We ran PBEsol on Ba2CuAu (R3m) and found that its Debye temperature ΘD from the average sound velocity is 116.5 K. When ordered In0.5Al0.25Ga0.25Te (Cm) is calculated with r2SCAN, the highest Γ-point phonon frequency of the simulation cell is 333.3 cm⁻¹ and the ΔH_mix relative to InAlTe2 (Cm) and InGaTe2 (Cm) is 0.987 meV per atom. When Sc2CS (R3m) (+2% equibiaxial strain in (0001)) is calculated with r2SCAN (remark: without LO-TO splitting), the ω_max(Γ) is 527 cm⁻¹. We ran r2SCAN on La2Ni8SiGe (Immm) and found that its electronic DOS in a window of about ±0.4 eV centered on the Fermi energy is 0.604 states/eV per atom. When TiRuAl (Cmcm) is calculated with MACE-MPA-0 (machine-learned potential), the softest optical mode frequency at q = 0 (negative if unstable) is 100.8 cm⁻¹. We ran HSE06 on Cu2CdTiS4 (I-42m) (uniaxial [100] strain of -1.5%) and found that its computed direct band gap is 1.819 eV. When GaAlAsBi (P3m1) is calculated with TASK, the effective mass of electrons is 0.03 m0. When Li2CaMg3Au6 (Cmmm) is calculated with PBEsol (remark: doubtful: it relaxed to a cell whose proportions differ from the given one's by over 8%), the electronic DOS in a window of about ±0.4 eV centered on the Fermi energy is 0.315 states/eV per atom, the highest Γ-point phonon frequency of the simulation cell is 315.3 cm⁻¹ and the ΔH_mix relative to CaMgAu2 (P4/mmm) and LiMgAu2 (P4/mmm) is 38.01 meV per atom. When PdNi2Al (P4/mmm) (uniaxial [001] strain of -0.5%) is calculated with rSCAN, the electronic DOS in a window of about ±0.2 eV centered on the Fermi energy is 0.644 states/eV per atom, the average electron speed at the Fermi level is 3.185 10⁵ m/s, the spin polarization near the Fermi level is -65.80 % and the largest single-site spin moment (m_max) is 0.411 μ_B. When Ba2AlO3Cl (P4/nmm) is calculated with MACE-MPA-0 (machine-learned potential), the volume per atom is 17.9 Å^3/atom. When defect chalcopyrite MnGa2Se4 ((001) in-plane biaxial strain of -3.6%, no out-of-plane cell relaxation) is calculated with PBEsol, the total magnetic moment per atom is 0.71 μB per atom. When BaNiF6 (R-3m) (uniaxial [1-100] strain of +1%) is calculated with SevenNet-0+D3(BJ) (machine-learned potential), the volume per atom is 13.9 Å^3/atom.